{"formula": "cubic FeRhCoGa", "sg": "No. 216", "case": "Zn atom occupying a Ga lattice site, sublattice concentration 1/8", "xc": "r2SCAN", "net spin moment of the cell [μB]": 39.24, "largest spin moment on one atom [μB]": 3.211}
{"formula": "VPt3S2Se6", "case": "P atom occupying a S lattice site (next to 3 Pt) in a sheet, sublattice concentration 1/6", "xc": "PBEsol", "net spin moment of the cell [μB]": 1.903, "largest spin moment on one atom [μB]": 0.855}
{"formula": "rhombohedral La2YLuO6", "sg": "No. 146", "case": "neutral La vacancy (site 1 of 2), periodic cell with 30 atoms", "xc": "r2SCAN", "net spin moment of the cell [μB]": 3, "largest spin moment on one atom [μB]": 0.473}
{"formula": "Mg3MnN3", "sg": "Cmcm", "case": "C substituting for N (6-fold site), 1 in 12", "xc": "LDA", "net spin moment of the cell [μB]": 1, "largest spin moment on one atom [μB]": 1.925}
{"formula": "layered LiNbO2", "case": "Mn atom occupying a Li lattice site, Mn doping level: 25%", "xc": "AM05", "net spin moment of the cell [μB]": 4, "largest spin moment on one atom [μB]": 3.796}
{"formula": "monoclinic Ru2As3P", "sg": "No. 6", "case": "Re atom occupying a Ru lattice site (next to 5 As and 1 P), sublattice concentration 1/8", "xc": "rVV10", "net spin moment of the cell [μB]": 0.901, "largest spin moment on one atom [μB]": 0.487}
{"formula": "Al6PAs5", "sg": "P-4m2", "case": "neutral As vacancy (site 1 of 3), 48-atom cell", "xc": "PBEsol", "remark": "doubtful", "net spin moment of the cell [μB]": 1}
{"formula": "scheelite-type BaWO4", "case": "Ru atom occupying a W lattice site, sublattice concentration 1/8", "xc": "r2SCAN", "net spin moment of the cell [μB]": 2, "largest spin moment on one atom [μB]": 0.927}
{"formula": "orthorhombic Sr4RuGaO8", "sg": "No. 65", "case": "Na atom occupying a Sr lattice site (site 2 of 2), Na doping level: 12.5%", "xc": "BEEF-vdW", "remark": "not the ground state", "net spin moment of the cell [μB]": 5, "largest spin moment on one atom [μB]": 1.637}
{"formula": "trigonal SrMn2F6", "sg": "No. 162", "case": "neutral interstitial Li atom, periodic cell with 27 atoms", "xc": "LAK", "remark": "doubtful: the moment doesn't fit the electron count, so bands are partly filled on this k-mesh", "net spin moment of the cell [μB]": 30.55, "largest spin moment on one atom [μB]": 4.632}
{"formula": "monoclinic MnS2", "sg": "No. 6", "case": "neutral S vacancy (site 2 of 4), periodic cell with 24 atoms", "xc": "r2SCAN+rVV10", "remark": "doubtful: a label or description may not fit the structure that was computed", "net spin moment of the cell [μB]": 0.082, "largest spin moment on one atom [μB]": 3.333}
{"formula": "trigonal ZrSn3S8", "sg": "No. 156", "case": "In atom occupying a Sn lattice site (site 1 of 3), sublattice concentration 1/9", "xc": "r2SCAN+D3(BJ)", "net spin moment of the cell [μB]": 1, "largest spin moment on one atom [μB]": 0.124}
{"formula": "trigonal GaAl3As4", "sg": "No. 156", "case": "neutral Al vacancy (site 6 of 6), periodic cell with 64 atoms", "xc": "r2SCAN+D4", "remark": "doubtful: the moment doesn't fit the electron count, so bands are partly filled on this k-mesh", "net spin moment of the cell [μB]": 1.206, "largest spin moment on one atom [μB]": 0.309}
{"formula": "chalcopyrite CdSnP2", "case": "W atom occupying a Sn lattice site, sublattice concentration 1/8", "xc": "PBEsol", "remark": "doubtful: the moment doesn't fit the electron count, so bands are partly filled on this k-mesh", "net spin moment of the cell [μB]": 1.111, "largest spin moment on one atom [μB]": 0.409}
{"formula": "orthorhombic PdCuGaO4", "sg": "No. 74", "case": "neutral Cu-on-Pd antisite defect, periodic cell with 28 atoms", "xc": "LDA", "remark": "doubtful", "net spin moment of the cell [μB]": 0.471, "largest spin moment on one atom [μB]": 0.161}
{"formula": "monoclinic MgCd2Se3", "sg": "No. 8", "case": "P atom occupying a Se lattice site (site 2 of 6), sublattice concentration 1/12", "xc": "PBEsol+D3", "remark": "doubtful: the moment doesn't fit the electron count, so bands are partly filled on this k-mesh", "net spin moment of the cell [μB]": 0.556, "largest spin moment on one atom [μB]": 0.219}
{"formula": "monoclinic Al2S3", "sg": "No. 12", "case": "neutral Al vacancy (6-fold site), periodic cell with 60 atoms", "xc": "r2SCAN", "net spin moment of the cell [μB]": 2.996, "largest spin moment on one atom [μB]": 0.331}
{"formula": "rhombohedral Bi6TeO12", "sg": "No. 148", "case": "P atom occupying an O lattice site (next to 1 Te), sublattice concentration 1/24", "xc": "PBEsol", "net spin moment of the cell [μB]": 1, "largest spin moment on one atom [μB]": 0.381}
{"formula": "SrMnSn", "sg": "P4/nmm", "case": "neutral Sn interstitial, 24-atom cell", "xc": "PBEsol", "net spin moment of the cell [μB]": 0.039, "largest spin moment on one atom [μB]": 3.655}
{"formula": "tetragonal Mg2Zn3S4Se", "sg": "No. 119", "case": "P atom occupying a S lattice site (next to 4 Zn), sublattice concentration 1/12", "xc": "LDA", "net spin moment of the cell [μB]": 1, "largest spin moment on one atom [μB]": 0.415}
{"formula": "orthorhombic Li7AuN2", "sg": "No. 65", "case": "neutral Au vacancy, periodic cell with 40 atoms", "xc": "MGGAC", "remark": "doubtful: the moment doesn't fit the electron count, so bands are partly filled on this k-mesh", "net spin moment of the cell [μB]": 0.848, "largest spin moment on one atom [μB]": 0.014}
{"formula": "Mg25Mn2Se27", "sg": "I-4m2", "case": "middle pair", "xc": "r2SCAN", "net spin moment of the cell [μB]": 10, "largest spin moment on one atom [μB]": 4.466, "interaction energy of the pair (negative for attraction) [eV]": -0.001}
{"formula": "CaO", "case": "Mn atom occupying a Ca lattice site, sublattice concentration 1/16", "xc": "r2SCAN", "net spin moment of the cell [μB]": 5, "largest spin moment on one atom [μB]": 4.477}
{"formula": "monoclinic Ca3V2O8", "sg": "No. 12", "case": "K atom occupying a Ca lattice site (site 1 of 2), K doping level: 16.7%", "xc": "BLYP", "net spin moment of the cell [μB]": 1, "largest spin moment on one atom [μB]": 0.141}
{"formula": "orthorhombic Sr3Ru2O7", "sg": "No. 68", "case": "Bi atom occupying a Ru lattice site, sublattice concentration 1/8", "xc": "HSE12s", "remark": "doubtful: the k-mesh, or the interpolation on it, may be too coarse", "net spin moment of the cell [μB]": 14}
{"formula": "SbSe2", "case": "Bi atom occupying a Se lattice site (3-fold site) in a sheet, sublattice concentration 1/48", "xc": "mBEEF", "net spin moment of the cell [μB]": 1, "largest spin moment on one atom [μB]": 0.212}
{"formula": "YGe2TaO8", "sg": "I-4", "case": "neutral Ta-on-Ge antisite (site 1 of 2), 24-atom cell", "xc": "PBEsol", "net spin moment of the cell [μB]": 0.999, "largest spin moment on one atom [μB]": 0.257}
{"formula": "cubic Na3PoF", "sg": "No. 221", "case": "neutral F vacancy, periodic cell with 40 atoms", "xc": "PBEsol", "remark": "doubtful: the moment doesn't fit the electron count, so bands are partly filled on this k-mesh", "net spin moment of the cell [μB]": 0.750, "largest spin moment on one atom [μB]": 0.011}
{"formula": "trigonal Ga4TeSe2S", "sg": "No. 156", "case": "As atom occupying a S lattice site, sublattice concentration 1/4", "xc": "rev-vdW-DF2", "remark": "doubtful", "net spin moment of the cell [μB]": 0.322, "largest spin moment on one atom [μB]": 0.031}
{"formula": "triclinic BaAgF5", "sg": "No. 2", "case": "neutral F vacancy (site 3 of 5), periodic cell with 28 atoms", "xc": "HSEsol", "net spin moment of the cell [μB]": 1}
{"formula": "rhombohedral MgPbF6", "sg": "No. 148", "case": "In atom occupying a Pb lattice site, sublattice concentration 1/4", "xc": "LDA", "net spin moment of the cell [μB]": 1, "largest spin moment on one atom [μB]": 0.132}
{"formula": "monoclinic Ag2SnSe3", "sg": "No. 8", "case": "vanadium atom occupying a Sn lattice site, sublattice concentration 1/6", "xc": "PBEsol", "remark": "doubtful: the moment doesn't fit the electron count, so bands are partly filled on this k-mesh", "net spin moment of the cell [μB]": 0.750, "largest spin moment on one atom [μB]": 0.732}